DFT results

We ran r2SCAN on HSE06 geometries on the point defect Y_Ge in argutite (germanium oxide) (charge 0, spin 1/2, about Cs symmetry, nucleus: Ge with 6 O at 1.83 to 1.96 Å, 1.96 Å from the atom with the most spin) and found that its e²qQ/h of ⁷³Ge is 13.8 MHz and its Voronoi atomic spin population ρ is -0.007 electrons.